Computed values

| compound | system | theory | remark | result |
|---|---|---|---|---|
| In(OH)2(H2O)–PH2 + H3O⁺(aq) (In–P acid hydrolysis, InP cluster model) | no explicit water beyond the model, etchant concentration 1 mol·L⁻¹, hydrolysis mechanism | ωB97M-V/C-PCM//B3LYP-D4 | this method missed its lab check; the metal has fewer neighbors than in many solids, so may react far more easily than its film; the metal may hold too few waters; with so few waters the barrier may be far off; ωB97M-V's barriers on metals are below measured ones | largest free energy barrier at 25 °C measured from the reactants or any preceding minimum 121.2 kJ mol⁻¹; log10 of the per-bond transition state theory rate in s⁻¹ at 25 °C in 1 M etchant -8.4 |
| aqueous-phase Si-C oxidation of Si(OH)F2-CH2SiH3 (cluster model of either SiC or SiCO) by HO2⁻ | explicit solvation by 3 extra waters, 1 molar etchant, oxidation in more than one elementary step | ωB97M-V/C-PCM//B3LYP-D4 | this method missed its lab check; B3LYP-D4 and ωB97M-V disagree, so the saddle may be misplaced; probably too high, as this functional overestimates saddles with a long O-O bond | maximum Gibbs energy rise from the reactants or any on- or off-path minimum to a later transition state at 25 °C 117.9 kJ mol⁻¹; log10 of the per-bond transition state theory rate in s⁻¹ at 25 °C in 1 M etchant -7.9 |